Computed values

formula & system & method & remark & ⁶⁹Ga isotropic hyperfine coupling constant [MHz] & principal ⁶⁹Ga hyperfine coupling constant of smallest magnitude [MHz] & ⁶⁹Ga hyperfine principal value (intermediate in magnitude) [MHz] & principal ⁶⁹Ga hyperfine coupling constant of largest magnitude [MHz] \\
\hline
amorphous Ga-Zn-O with Ga:Zn = 5:1 & Ga atom (neighbours O at 1.81, 1.84, 1.86 and 1.87 Å; nearest metal Ga at 3.05 Å; 2.39 Å from the defect) at interstitial H (charge 0; as H on metal; nearest metals Ga at 2.0 Å, Ga at 2.4 Å, Ga at 2.9 Å, Ga at 3.0 Å and Ga at 3.0 Å) & r2SCAN meta-GGA & a learned potential made the glass; this method's Ga and In couplings were 30 to 70% too small in two measured radicals; the isotropic part lacks core polarization; this form is never the stable one in HSE06 & -38.1 & -36.7 & -38.2 & -39.4 \\
amorphous InGaZnO4 of low density (5.53 g/cm³) & Ga atom (neighbours O at 1.83, 1.84 and 1.86 Å; H at 1.65 Å; nearest metal In at 3.06 Å; 1.65 Å from the defect) at an O vacancy holding two H (charge +1; as two H on metals; the missing O was bonded to 2 In, 1 Ga and 1 Zn; nearest metals Ga at 1.7 Å, Zn at 2.0 Å, In at 2.6 Å, In at 2.9 Å and Ga at 3.1 Å) & LAK on r2SCAN geometries & a learned potential made the glass; the structure isn't a minimum in HSE06; the isotropic part lacks core polarization; this form is never the stable one in HSE06 & 45.4 & 42.0 & 42.9 & 51.3 \\